Simulation summary

r2SCAN run on MgHg5Se4Te2 in #157 finished: density = 7.151 g/cm^3, nearest-neighbor distance averaged over all atoms = 2.677 Å, lattice parameter a = 7.679 Å, cell parameter along the c axis = 7.269 Å, mean distance d_avg of the 4 nearest atoms from the Hg site = 2.743 Å